We ran PET-OMat-S+D3(BJ) (machine-learned potential) on Sb5As3Se12 in Pm and found that its E_f is -0.19 eV/atom.
When Ti2NbSn in Cmcm, no. 63 is calculated with PET-OMat-S (machine-learned potential), the lowest Γ-point phonon frequency excluding acoustic modes (imaginary reported as negative) is 90.64 cm^-1.
We ran DFT (PBEsol) on the (110) surface plane of BaSr2CrF8 in P-1, no. 2 (7.1 Å slab) and found that its electron affinity (EA) is 2.44 eV.
We ran PET-OMat-S (machine-learned potential) on AuAg2In in P-3m1, no. 164 and found that its Hill-averaged shear modulus G_H is 10.34 GPa, its Hill Young's modulus E_H is 29.66 GPa, its stiffness matrix element C11 is 77.88 GPa, its stiffness matrix element C12 is 69.97 GPa, its stiffness matrix element C13 is 66.77 GPa and its stiffness matrix element C33 is 138.5 GPa.
When Y5Ru4Ni in P4/mmm, no. 123 is calculated with DFT (r2SCAN), the calculated band gap is 0.00 eV.
When As substituting for S (site 1 of 2) in HgZnS2 in Pna21 (1 in 16) is calculated with DFT (PBEsol), the substitutional energy is 2.02 eV.
We ran HSE12s on the (010) surface plane of InAl4As3Sb2 in Imm2, no. 44 (8.4 Å slab) and found that its calculated smallest valence-to-conduction band gap at the same k-point is 1.727 eV.
We ran HSE12s on NaAgTa2N4 in I-4, no. 82 and found that its V/N is 15.2 Å³ per atom.
When the (110) surface plane of MnAuAg in I4mm, no. 107 (7.1 Å slab) is calculated with DFT (LDA), the net magnetic moment μ is 1.41 μB per atom.
When the (010) surface plane of Hf2CoAu in P21/m, no. 11 (8.3 Å slab) is calculated with DFT (LDA), the work function φ is 4.34 eV.
We ran DFT (r2SCAN) on a neutral hydrogen interstitial (H_i) in VRuCoSi3 in R3m, no. 160 (24-atom host supercell, chemical potentials taken from the elemental phases) and found that its defect formation energy is 0.34 eV.
When NaCl-type HgTe is calculated with PET-OMat-S (machine-learned potential), the polycrystalline longitudinal sound velocity is 2.858 km s⁻¹, the v_t (polycrystal) is 1.417 km s⁻¹ and the θ_D from the mean sound velocity is 154.0 K. When HgTe (F-43m) is measured, the longitudinal speed of sound is 2.76 km/s (298 K). When HgTe (sphalerite, F-43m) is measured, the Debye temperature is 141 K.